Relaxed structures from a DFT study of interstitial O near the interface of amorphous HfO2 on amorphous InGaZn4O7

They can include metastable forms and reference structures, such as a clean host or a free molecule. Learned potentials proposed many of the starting structures, and made any amorphous part.

A periodic cell (Ga11Hf40In11O158Zn44, charge +2), relaxed in r2SCAN:
264
Lattice="11 0 0 0 11 0 0 0 26.5684" pbc="T T T"
O 4.372 8.607 0.155
O 2.969 6.458 0.642
O 10.983 7.091 0.565
In 1.427 2.501 0.874
O 6.755 8.876 0.938
O 9.719 9.444 0.899
Zn 0.109 10.789 1.009
Zn 7.362 7.038 1.13
O 1.886 9.994 1.19
O 6.165 5.513 1.297
Zn 5.925 1.735 1.445
Zn 2.84 8.357 1.449
O 1.325 4.468 1.495
O 5.19 10.939 1.521
In 7.976 10.399 1.652
O 10.818 1.533 2.008
Zn 4.414 5.968 1.966
Zn 3.318 0.032 2.083
Zn 10.174 7.859 2.205
O 7.783 1.369 2.296
O 5.287 3.237 2.41
O 2.586 1.797 2.477
Zn 5.516 9.057 2.521
O 8.848 4.066 2.654
Zn 6.863 4.298 2.681
Ga 9.263 2.309 2.789
O 8.425 7.208 2.783
O 4.177 7.758 2.86
Zn 1.458 5.143 3.255
O 3.448 5.367 3.605
O 0.09 6.464 3.65
O 7.016 9.884 3.595
Zn 0.958 1.798 3.722
In 3.712 3.17 3.708
O 10.245 9.133 3.906
O 3.944 10.538 3.952
In 9.009 5.652 4.11
Zn 5.746 0.187 4.347
O 1.701 3.479 4.44
O 9.941 1.831 4.511
O 2.156 8.319 4.534
Zn 8.206 8.665 4.508
O 7.042 4.835 4.582
Ga 3.578 6.993 4.607
Zn 10.14 10.894 4.728
Ga 0.38 7.908 4.772
O 5.031 2.031 4.968
O 1.242 0.255 5.081
Ga 2.714 9.991 5.141
Zn 6.365 3.32 5.482
O 8.252 7.136 5.666
O 5.032 7.349 5.675
O 10.03 4.913 5.845
Zn 1.03 4.644 5.918
Zn 9.549 3.025 6.109
Zn 6.498 6.104 6.069
O 8.868 10.323 6.083
O 2.368 6.064 6.226
O 5.982 10.818 6.346
Ga 1.162 1.315 6.632
O 0.073 7.891 6.575
Zn 4.656 1.286 6.722
O 7.754 2.373 6.709
Zn 5.352 8.953 6.697
Ga 7.67 0.455 6.904
O 0.44 2.959 6.926
O 5.337 4.467 6.855
O 3.271 9.449 6.852
In 9.453 6.522 7.314
O 2.841 1.095 7.363
Zn 3.692 5.262 7.449
Zn 10.187 9.526 7.367
Zn 1.97 7.628 7.536
O 0.071 0.269 7.696
O 7.628 5.465 7.948
O 6.348 8.303 8.287
In 6.565 3.614 8.402
Ga 2.652 10.422 8.435
O 5.215 1.981 8.469
O 7.698 0.232 8.719
Zn 0.633 3.844 8.722
O 10.684 5.535 8.724
O 9.386 8.346 8.742
O 2.596 4.117 8.848
O 3.47 6.863 8.811
O 1.441 9.056 8.826
Zn 3.305 2.326 9.168
Ga 0.229 0.886 9.437
Zn 4.626 8.326 9.362
O 4.201 10.222 9.538
Zn 5.762 0.493 9.554
In 6.733 6.42 9.559
O 2.04 0.741 9.799
O 10.691 2.56 9.838
In 7.695 9.307 9.769
O 5.332 4.867 9.993
In 10.919 8.896 10.296
Zn 8.257 1.33 10.418
O 7.35 3.086 10.388
In 3.276 5.472 10.413
O 10.1 10.844 10.392
Ga 10.256 5.864 10.454
O 6.048 7.973 10.779
O 8.404 6.087 10.866
O 4.03 2.103 11.02
O 0.497 7.069 11.101
O 6.895 10.962 11.067
Zn 5.557 3.336 11.335
O 8.912 8.834 11.488
In 3.354 10.984 11.473
Zn 8.385 4.231 11.631
O 10.383 4.513 11.725
Zn 10.745 2.591 11.798
O 1.616 9.763 11.874
O 2.233 4.603 12.047
O 3.705 6.862 12.071
Zn 2.066 7.916 12.132
Zn 9.331 10.596 12.229
O 9.059 1.58 12.305
Zn 2.714 2.681 12.373
Ga 5.162 7.952 12.449
Zn 8.287 7.343 12.53
O 4.693 9.719 12.522
Zn 6.327 10.794 12.915
O 0.992 1.729 13.029
Zn 0.488 5.54 13.044
O 5.11 4.03 13.118
O 3.741 0.93 13.433
O 6.485 7.066 13.398
Zn 1.038 10.751 13.524
O 8.132 4.097 13.558
Zn 3.442 5.166 13.565
O 6.516 1.626 13.746
O 1.365 7.227 13.795
Ga 8.248 2.271 13.881
O 9.557 6.644 13.851
O 10.197 10.001 13.868
Zn 6.438 5.1 13.956
O 2.925 3.211 14.332
O 7.156 9.631 14.252
Zn 10.683 8.135 14.373
Hf 4.795 2.288 14.624
O 10.924 4.28 14.576
Zn 4.02 10.338 14.626
O 4.446 8.366 14.787
Hf 1.074 2.713 14.922
O 2.066 9.98 15.007
O 9.345 1.573 15.191
Hf 9.252 5.219 15.326
Hf 8.738 10.402 15.342
O 3.138 5.888 15.374
Hf 2.541 7.829 15.435
Hf 6.491 7.92 15.459
O 7.267 5.948 15.552
O 4.717 0.79 16.044
O 5.132 3.854 15.952
O 8.436 8.416 16.078
O 0.821 1.249 16.205
O 0.623 8.086 16.2
O 8.119 3.739 16.293
O 7.467 0.571 16.434
O 1.853 3.538 16.654
O 10.182 10.095 16.663
Hf 3.455 4.715 17.018
O 9.83 6.124 16.957
O 5.423 6.624 16.996
O 5.878 9.162 16.973
Hf 1.263 10.354 17.011
O 2.892 8.85 17.232
Hf 8.763 2.022 17.326
Hf 6.606 4.852 17.311
Hf 9.999 8.059 17.42
Hf 5.845 0.11 17.588
O 10.216 3.515 18.059
Hf 1.012 2.33 18.157
O 3.061 6.297 18.233
Hf 4.497 7.991 18.189
O 2.076 0.668 18.307
O 10.247 1.06 18.391
O 4.964 4.259 18.421
O 7.642 3.2 18.684
O 7.692 5.886 18.74
O 0.267 9.429 18.717
O 7.654 0.545 18.837
O 8.7 8.747 18.904
O 2.39 3.832 19.014
O 4.79 9.919 18.959
O 5.218 1.519 19.197
Hf 9.096 4.603 19.428
O 0.497 6.961 19.512
Hf 9.434 10.625 19.602
O 5.714 7.488 19.821
Hf 2 5.736 19.936
Hf 4.165 3.222 19.987
Hf 7.745 7.67 20.298
Hf 7.136 1.959 20.381
O 0.865 2.222 20.422
Hf 1.089 8.731 20.411
O 2.914 7.61 20.514
O 0.017 4.535 20.584
O 2.476 10.25 20.645
Hf 4.405 10.957 20.554
O 10.772 3 20.745
O 9.109 6.312 20.816
O 8.969 1.167 20.9
O 3.365 1.648 21.149
O 5.824 3.425 21.07
O 3.57 4.941 21.092
O 10.95 10.42 21.089
O 8.381 3.721 21.167
O 8.454 9.507 21.312
O 6.258 0.382 21.351
Hf 4.728 7.507 21.649
Hf 1.673 0.649 21.863
O 4.766 9.494 21.97
O 10.914 8.026 22.125
O 1.41 5.974 22.245
O 6.784 7.959 22.164
Hf 10.273 5.835 22.43
Hf 9.348 2.28 22.534
O 5.605 5.889 22.616
Hf 6.647 4.207 22.81
Hf 6.722 10.018 22.777
O 7.351 2.276 22.877
Hf 9.948 9.881 22.923
O 10.992 1.113 23.005
O 1.957 3.369 23.112
Hf 3.185 4.838 23.1
O 1.649 9.733 23.068
O 10.388 3.955 23.217
O 8.285 5.618 23.291
O 3.527 7.24 23.308
O 8.388 0.082 23.494
Hf 1.498 7.69 23.501
O 4.748 3.532 23.663
O 2.442 0.989 23.79
O 8.726 8.457 23.923
O 5.774 0.466 24.223
Hf 7.123 7.088 24.157
Hf 0.747 2.535 24.467
O 10.899 6.693 24.468
O 5.988 8.821 24.505
O 9.418 2.168 24.71
Hf 4.102 1.901 24.786
O 2.457 5.69 24.849
O 10.829 9.639 24.806
Hf 7.447 1.605 24.894
O 7.364 3.809 24.941
Zn 9.262 4.226 25.011
Hf 1.887 10.424 25.099
O 5.589 6.118 25.243
O 2.164 8.392 25.293
Hf 3.916 7.176 25.458
O 2.59 2.859 25.723
Hf 9.842 8.096 25.697
O 3.72 0.06 25.77
O 0.077 4.007 25.797
O 8.227 6.895 25.92
O 0.787 0.947 25.996
O 5.62 2.389 26.126
Hf 5.567 10.123 26.089
Zn 6.034 4.427 26.227
O 7.384 0.192 26.319
Hf 1.153 5.641 26.444

A periodic cell (Ga11Hf40In11O158Zn44, charge +2), relaxed in r2SCAN:
264
Lattice="11 0 0 0 11 0 0 0 26.5684" pbc="T T T"
O 4.394 8.616 0.161
O 10.941 7.114 0.577
O 2.948 6.484 0.682
In 1.512 2.509 0.854
O 9.725 9.492 0.896
O 6.753 8.958 0.961
Zn 7.336 7.101 1.137
Zn 0.173 10.782 1.059
O 6.183 5.522 1.299
Zn 5.912 1.809 1.461
O 1.331 4.469 1.488
Zn 2.878 8.367 1.511
O 1.878 9.964 1.504
O 5.204 10.99 1.519
In 7.994 10.502 1.603
O 10.882 1.576 2.015
Zn 4.44 5.998 1.992
Zn 3.35 0.058 2.147
Zn 10.161 7.931 2.213
O 7.816 1.455 2.262
O 2.658 1.854 2.48
O 5.412 3.254 2.606
Zn 5.546 9.137 2.574
O 8.908 4.128 2.679
Zn 6.942 4.37 2.703
Ga 9.316 2.362 2.765
O 8.416 7.25 2.791
O 4.257 7.778 2.896
Zn 1.474 5.167 3.239
O 3.462 5.405 3.621
O 0.121 6.505 3.648
O 7.069 9.971 3.597
Zn 0.998 1.832 3.713
In 3.74 3.215 3.767
O 10.27 9.168 3.921
O 4.026 10.543 3.984
In 9.053 5.717 4.131
Zn 5.801 0.247 4.397
O 1.72 3.516 4.448
O 9.963 1.869 4.506
Zn 8.229 8.732 4.53
O 7.096 4.872 4.626
Ga 3.624 7.017 4.641
O 2.207 8.344 4.572
Zn 10.167 10.937 4.726
Ga 0.421 7.948 4.769
O 5.035 2.052 5.038
O 1.293 0.295 5.082
Ga 2.763 10.025 5.155
Zn 6.387 3.344 5.481
O 8.274 7.188 5.681
O 5.074 7.369 5.721
Zn 1.055 4.686 5.928
O 10.056 4.959 5.864
Zn 9.574 3.064 6.104
Zn 6.536 6.123 6.109
O 8.899 10.354 6.088
O 2.408 6.088 6.256
O 6.02 10.846 6.387
Ga 1.187 1.355 6.634
O 0.097 7.912 6.571
O 7.778 2.409 6.724
Zn 5.388 8.98 6.739
Zn 4.683 1.303 6.783
Ga 7.711 0.491 6.919
O 0.469 3.002 6.93
O 5.346 4.484 6.876
O 3.335 9.498 6.867
In 9.474 6.56 7.338
O 2.855 1.131 7.386
Zn 10.236 9.556 7.368
Zn 3.709 5.279 7.506
Zn 2.001 7.653 7.537
O 0.071 0.324 7.684
O 7.617 5.513 7.952
In 6.574 3.639 8.423
O 6.372 8.344 8.353
Ga 2.68 10.463 8.438
O 5.208 2.014 8.534
O 7.707 0.27 8.731
Zn 0.64 3.876 8.733
O 10.682 5.558 8.747
O 9.421 8.381 8.748
O 3.49 6.901 8.846
O 1.45 9.107 8.768
O 2.605 4.158 8.901
Zn 3.298 2.364 9.233
Ga 0.234 0.911 9.436
Zn 4.648 8.353 9.422
Zn 5.773 0.517 9.597
In 6.731 6.447 9.586
O 4.203 10.242 9.586
O 2.049 0.774 9.808
O 10.696 2.585 9.837
In 7.754 9.345 9.793
O 5.324 4.902 10.045
In 10.979 8.93 10.288
Zn 8.284 1.344 10.389
O 7.344 3.108 10.399
O 10.088 10.858 10.365
In 3.261 5.541 10.468
Ga 10.304 5.918 10.489
O 8.431 6.118 10.857
O 6.043 7.966 10.852
O 4.024 2.1 11.085
O 0.586 7.101 11.059
O 6.917 10.958 11.075
Zn 5.545 3.354 11.372
O 8.951 8.87 11.525
In 3.337 10.96 11.491
Zn 8.412 4.259 11.596
O 10.411 4.532 11.729
Zn 10.777 2.602 11.799
O 1.505 9.815 11.78
O 2.295 4.552 12.085
O 9.064 1.588 12.228
O 3.658 6.916 12.16
Zn 2.002 8.002 12.317
Zn 9.459 10.624 12.272
Zn 2.71 2.623 12.487
Zn 8.248 7.372 12.491
Ga 5.161 7.941 12.532
O 4.771 9.748 12.583
Zn 6.443 10.774 12.934
O 0.961 1.782 13.061
Zn 0.622 5.323 13.074
O 5.116 4.036 13.176
O 3.667 0.912 13.448
O 8.137 4.096 13.527
O 6.52 7.079 13.457
Zn 3.47 5.128 13.605
Zn 1.11 10.781 13.597
O 6.453 1.639 13.691
Ga 8.193 2.246 13.757
O 9.466 6.636 13.823
O 1.251 7.015 13.84
Zn 6.455 5.114 13.989
O 10.208 9.973 13.957
O 2.405 9.423 14.186
Zn 10.63 8.092 14.272
O 2.91 3.153 14.429
O 7.158 9.677 14.403
Zn 4.148 10.265 14.55
O 10.953 4.161 14.622
Hf 4.782 2.291 14.696
O 4.564 8.288 14.867
O 9.226 1.427 15.014
Hf 1.065 2.54 15.158
Hf 9.291 5.21 15.218
O 1.311 0.485 15.434
O 3.144 5.861 15.372
Hf 2.533 7.809 15.356
Hf 8.771 10.361 15.464
O 7.276 5.904 15.621
Hf 6.567 7.88 15.561
O 4.775 0.667 15.953
O 5.153 3.817 16.023
O 0.582 8.32 16.098
O 8.59 8.356 16.096
O 8.211 3.736 16.176
O 7.557 0.574 16.618
O 10.894 2.05 16.779
O 2.044 3.415 16.833
O 9.82 6.002 16.983
O 5.346 6.601 17.003
O 2.863 9.001 17.05
Hf 8.869 2.131 17.102
Hf 3.466 4.849 17.099
O 5.967 9.129 17.095
Hf 1.212 10.345 17.112
O 10.018 10.3 17.145
Hf 6.643 4.727 17.354
Hf 10.164 7.91 17.489
Hf 5.847 0.106 17.665
Hf 4.426 8.027 18.128
O 1.782 0.786 18.274
O 7.327 2.899 18.332
O 2.947 6.437 18.294
O 10.173 3.644 18.384
Hf 0.939 2.576 18.496
O 4.921 4.372 18.485
O 7.61 5.892 18.761
O 0.42 9.205 18.784
O 8.724 8.437 18.873
O 4.575 9.99 18.929
O 9.798 1.236 19.002
O 7.367 0.127 19.103
O 5.133 1.599 19.198
O 0.125 6.638 19.151
O 2.298 4.013 19.274
Hf 9.488 5.239 19.3
Hf 9.198 10.311 19.511
O 5.487 7.467 19.809
Hf 4.185 3.404 20.082
Hf 7.135 2.057 20.225
Hf 1.712 5.79 20.164
O 9.175 1.345 20.335
Hf 7.521 7.627 20.271
O 0.632 2.248 20.546
O 8.531 3.781 20.513
Hf 4.36 0.088 20.554
Hf 1.139 9.043 20.618
O 2.368 10.576 20.696
O 2.625 7.635 20.758
O 10.839 4.81 20.901
O 5.902 3.463 21.089
O 8.846 6.455 21.062
O 10.671 10.397 21.057
O 3.398 1.855 21.163
O 3.597 5.131 21.236
O 8.229 9.5 21.189
O 6.153 0.592 21.441
Hf 10.002 2.934 21.62
Hf 4.634 7.329 21.679
O 4.67 9.48 21.827
Hf 1.602 1.079 21.863
O 10.959 7.936 22.043
O 6.623 7.982 22.175
O 1.409 5.899 22.381
O 7.946 2.446 22.556
O 5.777 5.844 22.639
Hf 10.111 6.005 22.61
Hf 6.506 10.044 22.689
O 10.822 1.309 22.93
O 1.744 3.18 22.926
Hf 6.588 4.032 22.946
Hf 9.905 9.762 22.884
O 1.465 9.672 22.969
Hf 2.947 4.647 23.17
O 10.312 4.016 23.311
O 3.606 7.306 23.409
O 8.233 5.431 23.538
Hf 1.565 7.662 23.474
O 8.285 10.812 23.49
O 4.641 3.469 23.618
O 8.904 8.109 23.703
O 2.444 0.942 23.759
Hf 7.056 7.068 24.089
O 5.733 0.588 24.222
Hf 0.489 2.509 24.544
O 10.987 6.735 24.536
O 6.073 8.899 24.514
Hf 7.783 1.415 24.637
O 10.714 9.704 24.786
Hf 4.08 1.874 24.859
O 7.161 3.468 24.925
O 2.457 5.67 24.871
Zn 9.101 4.108 24.981
Hf 1.829 10.436 24.973
O 9.532 2.078 25.155
O 5.587 6.097 25.261
O 2.159 8.434 25.273
Hf 3.905 7.158 25.517
O 2.392 2.923 25.552
Hf 9.844 8.095 25.695
O 3.659 0.019 25.773
O 10.953 4.109 25.816
O 8.149 7.062 25.918
O 0.832 0.885 26.038
Hf 5.554 10.173 26.085
Zn 5.905 4.373 26.243
O 7.331 0.31 26.277
O 5.104 2.591 26.406
Hf 1.095 5.646 26.442

A periodic cell (Ga11Hf40In11O158Zn44, charge +2), relaxed in r2SCAN:
264
Lattice="11 0 0 0 11 0 0 0 26.5684" pbc="T T T"
O 4.376 8.554 0.168
O 10.975 7.098 0.541
O 2.953 6.443 0.662
In 1.553 2.451 0.857
O 9.735 9.459 0.879
O 6.742 8.91 0.995
Zn 0.182 10.748 1.048
Zn 7.352 7.067 1.132
O 6.193 5.495 1.29
Zn 5.917 1.744 1.506
O 1.317 4.419 1.464
Zn 2.86 8.32 1.504
O 1.857 9.912 1.55
O 5.172 10.94 1.566
In 8.01 10.415 1.681
O 10.9 1.54 2.005
Zn 4.454 5.976 1.985
Zn 3.329 0 2.197
Zn 10.195 7.896 2.19
O 7.834 1.383 2.329
O 2.666 1.817 2.499
O 5.423 3.212 2.616
Zn 5.531 9.098 2.604
O 8.925 4.089 2.66
Zn 6.953 4.332 2.688
Ga 9.332 2.325 2.758
O 8.451 7.225 2.779
O 4.235 7.745 2.899
Zn 1.481 5.135 3.215
O 3.463 5.377 3.611
O 0.14 6.491 3.639
O 7.053 9.921 3.637
Zn 1.002 1.81 3.721
In 3.753 3.191 3.768
O 10.263 9.152 3.923
O 4.023 10.522 4.039
In 9.068 5.681 4.11
Zn 5.803 0.229 4.413
O 1.729 3.497 4.445
O 9.99 1.855 4.505
Zn 8.243 8.68 4.505
O 7.118 4.857 4.612
Ga 3.609 6.995 4.636
O 2.2 8.331 4.586
Zn 10.168 10.922 4.728
Ga 0.417 7.934 4.773
O 1.288 0.276 5.11
O 5.044 2.034 5.053
Ga 2.749 10.002 5.19
Zn 6.392 3.339 5.461
O 8.294 7.169 5.675
O 5.06 7.357 5.719
Zn 1.071 4.668 5.917
O 10.076 4.944 5.852
Zn 9.584 3.051 6.092
Zn 6.544 6.121 6.073
O 8.915 10.376 6.113
O 2.407 6.085 6.246
O 6.025 10.83 6.412
O 0.109 7.926 6.587
Ga 1.194 1.336 6.655
O 7.791 2.405 6.728
Zn 5.381 8.967 6.729
Zn 4.691 1.289 6.791
Ga 7.711 0.492 6.941
O 0.472 2.982 6.938
O 5.37 4.488 6.862
O 3.298 9.468 6.91
In 9.487 6.551 7.314
O 2.866 1.121 7.412
Zn 10.215 9.556 7.376
Zn 3.735 5.295 7.462
Zn 2.015 7.676 7.546
O 0.118 0.29 7.739
O 7.651 5.513 7.959
O 6.367 8.35 8.347
In 6.606 3.647 8.399
O 5.246 2.021 8.522
Ga 2.673 10.461 8.482
Zn 0.664 3.885 8.72
O 10.709 5.572 8.726
O 7.732 0.274 8.76
O 3.516 6.913 8.832
O 9.408 8.397 8.774
O 2.626 4.163 8.864
O 1.484 9.081 8.878
Zn 3.329 2.373 9.196
Zn 4.644 8.384 9.427
Ga 0.256 0.938 9.469
Zn 5.788 0.539 9.61
In 6.726 6.479 9.554
O 4.221 10.273 9.599
O 2.063 0.792 9.844
In 7.721 9.355 9.817
O 10.727 2.616 9.86
O 5.354 4.917 10.013
In 10.928 8.96 10.304
Zn 8.293 1.364 10.42
O 7.37 3.125 10.396
In 3.308 5.523 10.42
Ga 10.27 5.926 10.443
O 10.134 10.906 10.448
O 8.416 6.151 10.846
O 6.068 8.017 10.851
O 4.037 2.171 11.058
O 0.516 7.125 11.09
O 6.927 10.995 11.112
Zn 5.575 3.382 11.349
In 3.364 0.059 11.515
O 8.947 8.913 11.548
Zn 8.4 4.291 11.6
O 10.392 4.579 11.724
Zn 10.771 2.66 11.819
O 1.615 9.849 11.932
O 2.256 4.668 12.05
O 3.711 6.938 12.103
Zn 2.068 7.994 12.099
O 9.078 1.636 12.278
Zn 9.394 10.661 12.317
Zn 2.705 2.739 12.408
Zn 8.252 7.39 12.482
Ga 5.161 8.027 12.531
O 4.72 9.818 12.589
Zn 0.57 5.572 12.979
Zn 6.394 10.817 12.966
O 0.978 1.874 13.121
O 5.127 4.112 13.126
O 6.52 7.141 13.448
O 3.647 1.03 13.475
O 8.149 4.141 13.537
Zn 3.484 5.243 13.563
Zn 1.036 10.88 13.571
O 6.444 1.693 13.682
O 1.336 7.272 13.748
Ga 8.182 2.293 13.793
O 9.535 6.688 13.782
Zn 6.448 5.159 13.974
O 10.195 10.057 14.006
Zn 10.634 8.176 14.286
O 2.957 3.348 14.364
O 7.14 9.73 14.434
O 0.014 4.375 14.605
Zn 4.057 10.398 14.621
Hf 4.782 2.344 14.656
O 4.478 8.368 14.741
Hf 1.168 2.859 15.042
O 2.103 10.018 14.989
O 9.091 1.431 15.102
Hf 9.262 5.289 15.227
Hf 2.557 7.893 15.312
O 3.077 5.944 15.387
Hf 6.537 7.924 15.528
Hf 8.752 10.346 15.54
O 7.271 5.96 15.593
O 0.682 0.93 15.78
O 4.776 0.79 16.005
O 5.162 3.901 15.974
O 0.534 8.211 16.101
O 8.548 8.35 16.112
O 8.254 3.784 16.181
O 0.02 1.933 16.65
O 7.584 0.471 16.8
O 2.101 3.459 16.821
O 9.797 5.975 17.009
O 5.297 6.579 16.971
Hf 1.258 10.221 17.024
Hf 3.53 4.901 17.08
O 2.869 8.798 17.126
O 5.882 9.109 17.055
Hf 8.85 2.128 17.155
O 10.056 10.257 17.224
Hf 6.654 4.757 17.323
Hf 10.192 7.867 17.561
Hf 5.778 0.07 17.67
O 1.823 0.725 18.15
O 7.249 2.923 18.219
O 10.312 3.526 18.188
Hf 4.429 7.979 18.175
O 2.985 6.358 18.418
Hf 1.08 2.527 18.485
O 4.953 4.371 18.481
O 7.665 5.851 18.748
O 0.61 9.086 18.701
O 8.741 8.465 18.896
O 4.516 9.952 18.922
O 9.206 1.342 19.082
O 0.117 6.566 19.119
O 5.136 1.579 19.174
Hf 9.535 5.1 19.23
O 2.349 3.927 19.315
O 7.155 10.946 19.281
Hf 9.125 10.396 19.477
O 5.55 7.426 19.825
Hf 7.216 1.954 20.043
Hf 4.268 3.391 20.093
Hf 1.753 5.758 20.137
Hf 7.58 7.606 20.298
O 8.631 3.634 20.439
O 0.631 2.076 20.461
Hf 4.396 0.073 20.556
Hf 1.144 9.059 20.587
O 2.394 10.574 20.663
O 10.907 4.721 20.811
O 2.612 7.628 20.8
O 10.622 10.423 20.949
O 8.891 6.367 21.012
O 3.419 1.849 21.134
O 6.033 3.387 21.071
O 3.621 5.094 21.245
O 8.258 9.512 21.247
O 6.074 0.627 21.549
Hf 10.107 2.84 21.559
O 8.52 1.432 21.656
Hf 4.656 7.339 21.681
O 4.679 9.444 21.832
Hf 1.675 1.025 21.896
O 10.954 7.94 21.997
O 6.652 7.967 22.184
O 1.39 5.86 22.361
O 5.791 5.822 22.626
Hf 10.136 5.955 22.568
Hf 6.509 10.058 22.719
O 8.035 2.295 22.758
Hf 9.881 9.785 22.834
O 1.726 3.111 22.898
Hf 6.519 4.038 22.927
O 1.46 9.7 22.895
O 10.895 1.222 22.965
O 10.312 3.956 23.233
Hf 2.917 4.605 23.156
O 3.597 7.225 23.383
Hf 1.568 7.667 23.406
O 8.243 5.397 23.514
O 4.627 3.447 23.602
O 2.599 0.865 23.72
O 8.926 8.086 23.682
O 8.268 10.723 23.66
Hf 7.094 7.061 24.099
O 5.758 0.546 24.305
O 0.017 6.723 24.483
O 6.034 8.847 24.531
Hf 0.472 2.485 24.563
O 10.755 9.668 24.739
Hf 7.785 1.326 24.809
O 7.171 3.4 24.849
Hf 4.126 1.828 24.89
Zn 9.094 4.086 24.922
O 2.479 5.608 24.87
Hf 1.855 10.419 24.932
O 9.547 2.049 25.219
O 5.608 6.048 25.241
O 2.202 8.426 25.197
O 2.392 2.873 25.534
Hf 3.918 7.112 25.489
O 10.941 4.122 25.746
Hf 9.876 8.078 25.655
O 3.653 0.002 25.828
O 8.176 7.05 25.907
O 0.853 0.848 26.013
Zn 5.924 4.346 26.242
Hf 5.538 10.106 26.151
O 7.306 0.263 26.412
O 5.157 2.565 26.421
Hf 1.109 5.611 26.427
